DFT results

We ran HSE on Ti4Al5(110) surface in I4/mmm, #139 (t_film = 6.1 Å) and found that its work function is 4.5 eV. We ran HISS on ScAl5N6(10-10) surface in P31m, #157 (t_film = 9.6 Å) and found that its electron affinity is 2.2 eV. When a two-dimensional crystal of UO2Br in Cmcm, #63 (2-layer) is calculated with LDA+U+SOC (remark: doubtful: differences from other cells or methods may come from unequal k-meshes, smearings or other settings), the net moment is 0.1 μB per atom. When a (001) slab of CrRh2 (~11 Å thick) is calculated with r²SCAN (remark: doubtful), the calculated band gap is 0.0 eV. When the (101) surface of Hf4SiP in P4/mcc (10.1 Å film) is calculated with HSE, the density of states within about 0.2 eV of the Fermi level is 0.404 states/eV per atom. When PuZnPd in Imma is calculated with GGA-PBEsol, the mean distance from Pd to its 6 nearest neighbours is 2.694 Å. We ran GGA-PBEsol on V_Y⁰ (4-fold site) in SrCaY4S8 in R3m, #160 (supercell of 28 atoms) (remark: doubtful: the cells may differ in a second way, such as a distortion that only some of them made, so their differences needn't come from the stated change) and found that its net spin moment of the cell is 0.975 μB and its largest spin moment on one atom is 0.302 μB. When YHfCu4(110) surface in P4/mmm, #123 (t_film = 9.4 Å) is calculated with AM05, the density of states within about 0.2 eV of the Fermi level is 0.628 states/eV per atom. When FeB-type titanium monosilicide(110) surface (t_film = 9.5 Å) is calculated with vdW-DF-cx (remark: doubtful: it includes the strain energy of another functional's geometry), the surface energy is 2.2 J/m². We ran GGA-PBEsol on Zn3V2O8 in Cmce and found that its energy of formation is -2.0 eV per atom. We ran GGA-PBEsol on Te_I in RbSr2O6I in R-3, #148 (sublattice concentration 1/4) and found that its substitution energy is -0.8 eV. We ran r²SCAN on PtAuAg2 in Pmm2, #25 and found that its density of states within about 0.4 eV of the Fermi level is 0.342 states/eV per atom. We ran rSCAN on YAu2Ga2 in I4/mmm, #139 and found that its density of states within about 0.4 eV of the Fermi level is 0.429 states/eV per atom. We ran HSE on BaAgBi(100) surface in P4/nmm, #129 (t_film = 7.5 Å) and found that its electron affinity is 3.0 eV. When ZrTiMo2C4(010) surface in C2/m, #12 (t_film = 7.7 Å) is calculated with r²SCAN (remark: doubtful: it includes the strain energy of another functional's geometry), the surface energy is 3.0 J/m². When V_Ga⁰ (site 1 of 2) in Ga4Al3As7 in C2, #5 (56 atoms per supercell, pure elements as reference) is calculated with PET-OMat-S+D3(BJ) (machine-learned potential), the defect formation energy is 3.1 eV. When BaCuSi in P213, #198 is calculated with r²SCAN, the lattice constant a is 6.617 Å. When Ag_In⁰ (site 2 of 2) in NaAgIn2Te4 in I-4, #82 (supercell of 32 atoms) is calculated with DSH (remark: doubtful), the net spin moment of the cell is 2 μB and the largest spin moment on one atom is 0.243 μB. When Nb2W2STe7 in P3m1, #156 is calculated with HISS, the density of states within about 0.4 eV of the Fermi level is 0.357 states/eV per atom. When a (110) slab of HfFeRhAl (~9 Å thick) is calculated with PBEsol+DMFT, the largest lasting moment of a d shell in the paramagnet is 1.023 μB, the largest instantaneous moment of a d shell is 1.969 μB and the mass enhancement of the quasiparticles is 1.720. We ran r²SCAN on the (100) surface of Ga5NAs4 in Imm2 (5.8 Å film) and found that its calculated smallest direct gap is 1.016 eV. We ran mBEEF on the (11-20) surface of SrPtPdO6 in P312 (7.8 Å film) (remark: doubtful: it includes the strain energy of another functional's geometry) and found that its surface energy is 1.3 J/m². We ran GGA-PBEsol on Ta3Pt4(110) surface in I4/mmm, #139 (t_film = 4.7 Å) and found that its calculated band gap is 0.0 eV. When a neutral Al-on-Zr antisite (14-fold site) in Zr2Pd2Ag2InAl in P-4m2 (32-atom cell, from the pure elements) is calculated with GGA-PBEsol, the defect formation energy is 1.1 eV. When CaZn(110) surface in Pm-3m, #221 (t_film = 20.4 Å) is calculated with HSE, the work function is 3.1 eV. We ran PET-OMat-S (machine-learned potential) on Co8NiPt2 in Cm, #8 and found that its transverse speed of sound in a polycrystal is 2.755 km/s and its elastic Debye temperature is 398.7 K. When a neutral Sr-on-Ti antisite in tetragonal SrTiO3 in I4/mcm (40-atom cell) is calculated with GGA-PBEsol, the mean outward shift of the defect site's first shell of neighbours is 0.239 Å and the largest shift of a host atom is 0.797 Å. When Ta2CN(11-20) surface in P-6m2, #187 (t_film = 7.4 Å) is calculated with GGA-PBEsol, the density of states within about 0.2 eV of the Fermi level is 0.620 states/eV per atom. We ran MACE-MPA-0 (machine-learned potential) on In_Bi (next to 1 Bi, 6 Ca and 1 Zn) in Ca2Zn2Bi3 in P-1, #2 (sublattice concentration 1/12) and found that its substitution energy is 0.6 eV. When SrPt2O6 in P-31m is calculated with LDA, the density of states within about 0.4 eV of the Fermi level is 0.807 states/eV per atom. When a sheet of TiMnS4 in P2/m (1 layer) is calculated with LDA, the net moment is 0.5 μB per atom. When a two-dimensional crystal of W3Mo2S6Se4 in Cm, #8 (2-layer) is calculated with rVV10 (remark: doubtful), the mean electron mass is 0.46 electron masses.